With PBEsol, we obtain for a germanium dopant on an aluminum site in L10 AlTi (1 in 16) a density of states within about 0.4 eV of the Fermi energy of 0.864 states/eV per atom.
Calculations on an indium dopant on a scandium site (6-fold site) in scandium chloride (Sc7Cl12) (space group R-3, no. 148) (1 in 14) with r2SCAN yield a density of states within about 0.4 eV of the Fermi energy of 0.673 states/eV per atom.
Calculations on a neutral missing copper atom (site 1 of 3) in copper germanide (Cu5Ge) (space group C2/m, no. 12) (36-atom cell) with r2SCAN yield a density of states within about 0.4 eV of the Fermi energy of 0.298 states/eV per atom.
With LDA, we obtain for platinum nickel phosphide (Pt5NiP) (space group P4/mmm, no. 123) (remark: not the ground state; doubtful) a density of states within about 0.4 eV of the Fermi energy of 1.181 states/eV per atom.
With r2SCAN, we obtain for a neutral missing ruthenium atom (next to 4 Al, 2 Co, 4 Ru and 4 Ta) in TaRu3Co2Al4 intermetallic (space group Amm2, no. 38) (40-atom cell) a density of states within about 0.4 eV of the Fermi energy of 0.378 states/eV per atom, a spin polarization near the Fermi level of -2.28 %, a total magnetic moment per cell of 1.968 μ_B and a largest single-site spin moment (m_max) of 0.637 μ_B.
Calculations on a neutral Ag-on-Ga antisite (4-fold site) in Sr2Au4AgGa3 (space group C222) (30-atom cell) with PBEsol yield a density of states within about 0.4 eV of the Fermi energy of 0.406 states/eV per atom.
Calculations on W substituting for Hf (site 3 of 3) in Hf6VCN6 (space group I4/mmm) (16.7% W) with r2SCAN yield a density of states within about 0.4 eV of the Fermi energy of 0.419 states/eV per atom.
With WC, we obtain for strontium rhodium boride (SrRh2B2) (space group Fddd, no. 70) a density of states within about 0.4 eV of the Fermi energy of 0.247 states/eV per atom.
Calculations on L1₁-ordered CuPt with r2SCAN+SOC yield a density of states within about 0.4 eV of the Fermi energy of 0.501 states/eV per atom.
Calculations on a neutral tantalum-on-ruthenium antisite defect in Ti3TaRu2 intermetallic (space group P4/mmm, no. 123) (24-atom cell) with PBEsol yield a density of states within about 0.4 eV of the Fermi energy of 0.833 states/eV per atom.
Calculations on a zinc dopant on an aluminum site in Ru3CuAl4 intermetallic (space group P4/mmm, no. 123) (6.25% Zn) with rMS-RPBEl yield a density of states within about 0.4 eV of the Fermi energy of 0.441 states/eV per atom.
With rev-vdW-DF2, we obtain for Bi substituting for Sb (10-fold site) in Ni5Sb2 (space group P-1) (1 in 8) a density of states within about 0.4 eV of the Fermi energy of 0.781 states/eV per atom.